{"formula": "aqueous-phase transformation of octahedral [MgCl(OH)(H2O)4] into trigonal bipyramidal [MgCl(OH)(H2O)3] (both singlets)", "case": "balanced with H2O(l)", "xc": "r2SCAN-D4/SMD//B3LYP-D4 with no outer waters", "remark": "not checked against measurements", "standard Gibbs energy change at 25 °C [kJ/mol]": 5.3}
{"formula": "aqueous conversion of [Ga(H2P2O7)(H2O)4]⁺ (octahedral, singlet, ligand bound by 2 phosphoryl O, protonated at phosphoryl O ×2) to [Ga(H2P2O7)(H2O)5]⁺ (octahedral, singlet, ligand bound by 1 phosphoryl O, protonated at phosphoryl O ×2)", "case": "balanced by liquid water; ligand, in any protonation state: pyrophosphate", "xc": "r2SCAN-D4/SMD//B3LYP-D4 with no outer waters", "remark": "not checked against measurements", "standard Gibbs energy change at 25 °C [kJ/mol]": 7.2}
{"formula": "aqueous conversion of [TiO(C3H2O4)(H2O)3] (distorted octahedral, singlet, ligand bound by 2 carboxyl O) to [Ti(C3H3O4)(OH)3(H2O)] (octahedral, singlet, ligand bound by 2 carboxyl O, protonated at carboxyl O)", "case": "balanced by liquid water; ligand, in any protonation state: malonate", "xc": "ωB97M-V/SMD//B3LYP-D4 with no outer waters", "remark": "not checked against measurements", "standard Gibbs energy change at 25 °C [kJ/mol]": 8.1}
{"formula": "aqueous conversion of [RuO2F3(H2O)]⁻ (distorted octahedral, triplet) to [RuO2F3]⁻ (trigonal bipyramidal, singlet)", "case": "balanced with H2O(l)", "xc": "PBE0-D3(BJ)/SMD//B3LYP-D4 with no outer waters", "remark": "not checked against measurements", "standard Gibbs energy change at 25 °C [kJ/mol]": 11.1}
{"formula": "aqueous conversion of [Ti(C6H11NO4)(OH)2] (distorted octahedral, singlet, ligand bound by 1 alcohol O, 1 alcohol OH, 1 amine N and 1 carboxyl O, protonated at coordinated alcohol O) to [Ti(C6H10NO4)(OH)] (trigonal bipyramidal, singlet, ligand bound by 2 alcohol O, 1 amine N and 1 carboxyl O)", "case": "balanced by liquid water; ligand, in any protonation state: bicinate", "xc": "r2SCAN-D4/SMD//B3LYP-D4 with no outer waters", "remark": "not checked against measurements", "standard Gibbs energy change at 25 °C [kJ/mol]": 4.5}
{"formula": "the aqueous conversion of [Al(C2H5O7P2)(OH)(H2O)3]⁻ (octahedral, singlet, ligand bound by 2 phosphoryl O, protonated at alcohol O and phosphoryl O) to [Al(C2H6O7P2)(OH)2(H2O)2]⁻ (octahedral, singlet, ligand bound by 2 phosphoryl O, protonated at alcohol O and phosphoryl O ×2)", "case": "balanced by liquid water; ligand, in any protonation state: 1-hydroxyethane-1,1-diphosphonate", "xc": "PBE0-D3(BJ)/SMD//B3LYP-D4 with no outer waters", "remark": "not checked against measurements", "standard Gibbs energy change at 25 °C [kJ/mol]": 1.7}
{"formula": "aqueous conversion of [Cu(C2H5O7P2)(H2O)4]⁻ (distorted square pyramidal, doublet, ligand bound by 1 phosphoryl O, protonated at alcohol O and phosphoryl O) to [Cu(C2H5O7P2)(H2O)2]⁻ (seesaw, doublet, ligand bound by 2 phosphoryl O, protonated at alcohol O and phosphoryl O)", "case": "balanced by liquid water; ligand, in any protonation state: 1-hydroxyethane-1,1-diphosphonate", "xc": "ωB97M-V/SMD//B3LYP-D4 with no outer waters", "remark": "not checked against measurements", "standard Gibbs energy change at 25 °C [kJ/mol]": -7.5}
{"formula": "the aqueous conversion of [YF5(H2O)]²⁻ (octahedral, singlet) to [YF5]²⁻ (trigonal bipyramidal, singlet)", "case": "balanced by liquid water", "xc": "LC-ωPBE-D3(BJ)/SMD//B3LYP-D4 with no outer waters", "remark": "not checked against measurements", "standard Gibbs energy change at 25 °C [kJ/mol]": 0.0}